Calculations on C15 LaRu2 in Fd-3m with revTPSS yield a spin contribution to the La magnetic moment of 0.00 μ_B and a spin contribution to the Ru magnetic moment of 0.00 μ_B.
Calculations on La5Ge3 in P63/mcm with r2SCAN meta-GGA yield a spin contribution to the La magnetic moment of 0.15 μ_B.